Computed values

Formula & System & Method & Remark & Binding energy of occupied level 1 (counted from the highest, with levels of like energy grouped) [eV] & Binding energy of occupied level 2 (counted from the highest, with levels of like energy grouped) [eV] & Binding energy of occupied level 3 (counted from the highest, with levels of like energy grouped) [eV] & Binding energy of occupied level 4 (counted from the highest, with levels of like energy grouped) [eV] & Binding energy of occupied level 5 (counted from the highest, with levels of like energy grouped) [eV] & Binding energy of occupied level 6 (counted from the highest, with levels of like energy grouped) [eV] \\
\hline
gaseous PtF6 & name: platinum hexafluoride & G0W0@ωB97X-D3(BJ)//ωB97X-D3(BJ) & not checked against measurements & 13.6 & 14.1 & 14.7 & 15.0 & 15.3 & 15.5 \\
gaseous GeCl2(PMe3) & name: dichloro(trimethylphosphine)germanium & G0W0@ωB97X-D3(BJ)//ωB97X-D3(BJ) & - & 8.5 & 10.1 & 10.3 & 10.7 & 11.3 & 11.8 \\
gaseous CoCp2 & name: bis(cyclopentadienyl)cobalt & G0W0@ωB97X-D3(BJ)//ωB97X-D3(BJ) & not checked against measurements; a ground state's spin is unsure & 5.8 & 7.1 & 7.8 & 8.1 & 8.8 & 8.9 \\
gaseous WCl2(NH2) & name: amidodichlorotungsten & G0W0@ωB97X-D3(BJ)//ωB97X-D3(BJ) & not checked against measurements & 7.9 & 8.5 & 9.1 & 10.9 & 11.8 & 11.9 \\